CuAgAlFeS4 in P2, (2,2) superlattice; GGA-PBEsol (remark: not the ground state); Cu–neighbour distance averaged over the 4 closest atoms 2.286 angstrom; Ag–neighbour distance averaged over the 4 closest atoms 2.459 angstrom